Compound, System, Functional, Remark, Segregation energy from a substitutional site in bulk Ru (negative if bound) (most stable site) [eV]
hcp Ru (10-13)[1-210] symmetric tilt grain boundary containing Cu, solute concentration at the boundary of 1 atom/0.67 nm², RPBE, the same calculation in r2SCAN missed its lab check, -0.56